formula & space group & case & method & remark & formation energy [eV] \\
\hline
orthorhombic ordered Sc$_7$Hf$_{0.5}$Ti$_{0.5}$ & Amm2, No. 38 & neutral vacancy on the scandium sublattice (site 1 of 7), 32-atom supercell, elemental reference states & WC & doubtful: it includes the strain energy of another functional's geometry & 2.01 \\
tetragonal Fe$_3$Co$_4$Ni$_5$ & P$\bar{4}$m2, No. 115 & neutral cobalt-on-nickel antisite defect (site 3 of 3), 48-atom supercell, elemental reference states & BEEF-vdW & doubtful: it includes the strain energy of another functional's geometry & 0.16 \\
tetragonal NbFe$_2$Pd & P4/mmm, No. 123 & neutral iron-on-niobium antisite defect, 32-atom supercell, elemental reference states & PBEsol & - & 1.18 \\
monoclinic ordered Ga$_{0.5}$Al$_{0.5}$As & Pm, No. 6 & neutral arsenic self-interstitial, 48-atom supercell, elemental reference states & PET-OMat-S (machine-learned potential) & - & 2.99 \\
triclinic SrUSe$_2$O$_8$ & P$\bar{1}$, No. 2 & neutral vacancy on the oxygen sublattice (site 8 of 8), 24-atom supercell, elemental reference states & HSE06 & doubtful: it includes the strain energy of another functional's geometry & 2.67 \\
tetragonal V$_2$Pd$_9$Bi & P4/mmm, No. 123 & neutral bismuth-on-palladium antisite defect (site 4 of 4), 24-atom supercell, elemental reference states & SevenNet-l3i5 (machine-learned potential) & - & 0.82 \\
hexagonal La$_3$ZrSb$_5$ & P6$_3$/mcm, No. 193 & neutral vacancy on the antimony sublattice (7-fold site), 36-atom supercell, elemental reference states & PET-OMAD-S (machine-learned potential) & - & 1.96 \\
tetragonal CaB$_2$H$_8$ & P4$_2$/m, No. 84 & neutral hydrogen self-interstitial, 44-atom supercell, elemental reference states & PBEsol & - & 2.48 \\
rhombohedral V$_4$Mo$_3$ & R$\bar{3}$m, No. 166 & neutral vacancy on the molybdenum sublattice (next to 8 V), 28-atom cell, V-rich growth conditions & LDA & doubtful: it includes the strain energy of another functional's geometry & 3.71 \\
Ga5Al2As7 & I-4m2 & neutral Al vacancy, 28-atom cell, from the pure elements & PBEsol & - & 3.62 \\
rhombohedral V$_2$CS & R$\bar{3}$m, No. 166 & neutral vacancy on the carbon sublattice, 28-atom supercell, elemental reference states & LDA & doubtful: it includes the strain energy of another functional's geometry & 2.65 \\
Hf4SiN2 & Cmcm & neutral Si vacancy, 42-atom cell, from the pure elements & PET-MAD-S 1.6 (machine-learned potential) & - & 2.25 \\